Calculated properties

* tetragonal PdRuZr$_{2}$ (110) (P4/mmm, No. 123), slab thickness = 4.6 Å: r2SCAN electron work function 3.7 eV
* Co2AgCu (R3m), (11-20) surface, 6.5 Å film: r2SCAN electron work function 4.3 eV
* ScAgTe2O8 (Cmmm), (100) surface, 10.1 Å film: LDA electron work function 7.0 eV
* orthorhombic Ga$_{4}$PtY (110) (Cmcm, No. 63), slab thickness = 12.2 Å: GAM electron work function 3.6 eV
* orthorhombic Ag$_{2}$CaMg$_{5}$ (100) (Immm, No. 71), slab thickness = 5.4 Å: rMS-RPBEl electron work function 3.4 eV
* N$_{3}$V$_{4}$, (100) film, around 8 Å in thickness: PBEsol electron work function 3.6 eV
* orthorhombic NbSiZr (010) (Pnma, No. 62), slab thickness = 3.6 Å: PBEsol electron work function 3.5 eV
* Ag5In4 (P-1), (001) surface, 8.8 Å film: r²SCAN+D3(BJ) electron work function 4.2 eV
* tetragonal CrRh$_{3}$ (100) (I4/mmm, No. 139), slab thickness = 5.6 Å: TASK (remark: doubtful) electron work function 4.3 eV
* ScCo4Sb2 (P42/mnm), (100) surface, 7.3 Å film: HSE06 electron work function 4.4 eV
* HfMn6Sn6 (P6/mmm), (10-11) surface, 12.2 Å film: PBEsol electron work function 4.4 eV
* orthorhombic GeNi (001) (Pnma, No. 62), slab thickness = 11.5 Å: PBEsol electron work function 4.5 eV